DFT results

With isotropic Eliashberg theory in r2SCAN, we obtain for Hf2PbC [P63/mmc] a superconducting temperature by isotropic Eliashberg theory of 0.4 K. Calculations on La2Cu15Al2 [R-3m, no. 166] with isotropic Eliashberg theory in r2SCAN yield a superconducting temperature by isotropic Eliashberg theory of 0.7 K. Calculations on D019 Ti3Al with isotropic Eliashberg theory in PBEsol yield a superconducting temperature by isotropic Eliashberg theory of 0.0 K. With isotropic Eliashberg theory in r2SCAN, we obtain for Sc3AlN2 [P63/mmc] a superconducting temperature by isotropic Eliashberg theory of 1.1 K.